Simulation summary

With r2SCAN meta-GGA, we obtain for orthorhombic Al2CoPdPt5 (Fmm2, orthorhombic) (remark: doubtful: the cells may be in different spin or electronic states, so their differences needn't come from the stated change) an alloy formation enthalpy from the Fmmm parent compounds Pd6CoAl2 and Pt6CoAl2 of -5.313 meV/atom.